thermal-mode ALD Ru on Ru(0001) (precursor: Ru(CO)5, co-reactant: HCOOH) (doses: 10 Pa for 2 s then 100 Pa for 10 s, with 5 s purges) was studied in a mean-field microkinetic model on optB88-vdW//rev-vdW-DF2 (worse than guessing on published processes) (remark: this model missed its lab check; the model has no sink for the precursor's carbon, so any that stays limits growth; unlimited, CVD-like growth from an endless supply of gas, with solid C favoured), where its net growth per cycle (GPC) of Ru at 100 °C equals 5.6 atoms/nm² and its net growth per cycle (GPC) of Ru at 200 °C equals 4700 atoms/nm².